{"formula": "Ge₂MgO₆Sn", "sg": "#146", "case": "freestanding sheet, 3 layers", "xc": "vdW-DF2", "remark": "doubtful", "conduction band minimum below the vacuum level [eV]": 3.07}
{"formula": "rhenium telluride ReTe₂", "case": "point defect V_{Te}⁰ (site 2 of 4) in a sheet, 36-atom cell", "xc": "LDA", "remark": "doubtful", "conduction band minimum below the vacuum level [eV]": 4.19}
{"formula": "aluminum zirconium tantalum oxide AlZrTaO₆", "sg": "#102", "case": "(1 0 0) surface, 9.3 Å film", "xc": "MS0", "conduction band minimum below the vacuum level [eV]": 4.33}
{"formula": "(0 0 1) GeSi₂ surface", "sg": "#53", "case": "5.5 Å film, hydrogen-capped", "xc": "N12", "conduction band minimum below the vacuum level [eV]": 2.94}
{"formula": "(1 1 0) BiCuF₂S surface", "sg": "#63", "case": "14.7 Å film", "xc": "HISS+SOC", "conduction band minimum below the vacuum level [eV]": 3.44}
{"formula": "CaHI", "case": "freestanding sheet", "xc": "MGGAC", "conduction band minimum below the vacuum level [eV]": 2.36}
{"formula": "KICl2", "sg": "C2/c", "case": "(001) surface, 13.0 Å film", "xc": "r2SCAN", "conduction band minimum below the vacuum level [eV]": 3.97}
{"formula": "Hf₂S₄Se₂Zr", "case": "vanadium atom occupying a Zr lattice site in a sheet, 1 in 4", "xc": "HISS", "remark": "doubtful: the run may have ended in a false, metastable or unconverged electronic or spin state", "conduction band minimum below the vacuum level [eV]": 6.79}
{"formula": "silver chromium gallium fluoride Ag₂CrGaF₈", "sg": "#65", "case": "(0 1 0) surface, 3.8 Å film", "xc": "r2SCAN+rVV10", "conduction band minimum below the vacuum level [eV]": 4.38}
{"formula": "(11-20) ordered Mg₀.₅Cd₀.₅S surface", "sg": "#160", "case": "4.1 Å film", "xc": "TASK", "conduction band minimum below the vacuum level [eV]": 2.29}
{"formula": "(1 0 0) B₂NP surface", "sg": "#31", "case": "12.9 Å film", "xc": "PBEsol", "conduction band minimum below the vacuum level [eV]": 4.01}
{"formula": "Ga₆S₂SeTe₃", "sg": "#8", "case": "freestanding sheet, 2 layers", "xc": "LDA", "remark": "doubtful", "conduction band minimum below the vacuum level [eV]": 3.99}
{"formula": "zinc molybdenum oxide ZnMoO₄", "sg": "#13", "case": "(1 1 0) surface, 3.6 Å film", "xc": "TASK", "conduction band minimum below the vacuum level [eV]": 3.56}
{"formula": "cadmium mercury sulfide Cd₂HgS₃", "sg": "#36", "case": "(1 0 0) surface, 6.2 Å film", "xc": "r2SCAN", "conduction band minimum below the vacuum level [eV]": 4.12}
{"formula": "barium zinc phosphide BaZnP", "sg": "#12", "case": "(0 1 0) surface, 12.5 Å film", "xc": "BEEF-vdW", "conduction band minimum below the vacuum level [eV]": 2.83}
{"formula": "yttrium tantalum oxide YTaO₄", "sg": "#31", "case": "(1 0 0) surface, 7.1 Å film", "xc": "HSE06", "conduction band minimum below the vacuum level [eV]": 1.93}